First-principles data

HSEsol gives tetragonal AgKSe [P4/nmm] an enthalpy of formation of -0.78 eV/atom.